formula	case	method	remark	log10 of the effective defect diffusivity in cm²/s at 100 °C, Fermi level at the conduction band minimum, including trapping at charge -1	log10 of the effective defect diffusivity in cm²/s at 200 °C, Fermi level at the conduction band minimum, including trapping at charge -1	log10 of the effective defect diffusivity in cm²/s at 300 °C, Fermi level at the conduction band minimum, including trapping at charge -1	log10 of the effective defect diffusivity in cm²/s at 400 °C, Fermi level at the conduction band minimum, including trapping at charge -1
H_i in amorphous InGaZnO4 with a low mass density of 4.75 g/cm³	model 6 (168 atoms/cell)	r²SCAN + transition-state theory	a learned potential made the glass; the activation energy is too high, to judge by measurements	-20.8	-16.8	-14.1	-12.2